With BEEF-vdW, we obtain for a (100) film of IrNi4 (about 8 Å thick ({310} on the underlying cubic axes)) a density of states within about 0.2 eV of the Fermi level of 1.508 states/eV per atom, a spin polarisation near the Fermi level of -36.37 % and a largest spin moment on one atom of 0.766 μB.

With LDA, we obtain for a (100)-oriented PdAu4In surface in C2/m (17.4 Å thick film) a density of states within about 0.2 eV of the Fermi level of 0.353 states/eV per atom.

Calculations on a (11-20)-oriented Ru2CoNi3 surface in P3m1 (7.8 Å thick film) with r2SCAN yield a density of states within about 0.2 eV of the Fermi level of 1.076 states/eV per atom, a spin polarisation near the Fermi level of -44.80 % and a largest spin moment on one atom of 2.093 μB.

Calculations on the (001) surface of La4YSe5 in I4/m (6.0 Å film) with HSE12s yield a density of states within about 0.2 eV of the Fermi level of 0.346 states/eV per atom.

With PBEsol, we obtain for the (010) surface of Sc2RuGeSi in C2/m (6.1 Å film) a density of states within about 0.2 eV of the Fermi level of 0.759 states/eV per atom.

Calculations on a (100)-oriented HfTi2Ga2 surface in P4/mbm (10.8 Å thick film) with WC yield a density of states within about 0.2 eV of the Fermi level of 1.228 states/eV per atom.

Calculations on the (110) surface of Co2PtCu2 in Immm (8.4 Å film) with PBEsol yield a density of states within about 0.2 eV of the Fermi level of 0.917 states/eV per atom, a spin polarisation near the Fermi level of -58.65 % and a largest spin moment on one atom of 1.770 μB.

With PBEsol, we obtain for SrPdNiSb2 in P4/nmm a density of states within about 0.2 eV of the Fermi level of 0.511 states/eV per atom.

Calculations on the (110) surface of YSc4 in I4/m (15.5 Å film) with LDA yield a density of states within about 0.2 eV of the Fermi level of 2.041 states/eV per atom.

With optB86b-vdW, we obtain for a (010)-oriented Y6CSe3S2 surface in C2/m (11.6 Å thick film) a density of states within about 0.2 eV of the Fermi level of 0.614 states/eV per atom.

Calculations on a (110)-oriented CaMgLa2 surface in P4mm (13.0 Å thick film) with LDA yield a density of states within about 0.2 eV of the Fermi level of 1.243 states/eV per atom.

Calculations on a (100)-oriented Pt4Sn surface in I4/m (9.4 Å thick film) with r²SCAN+SOC yield a density of states within about 0.2 eV of the Fermi level of 0.728 states/eV per atom.